{"compound": "Gd2 Mo4 O15", "space_group": "No. 2", "method": "r2SCAN", "density [g/cm3]": 4.88, "signed distance to the hull of all other phases (positive above) [meV per atom]": 0, "E_coh per atom [eV per atom]": 6.07}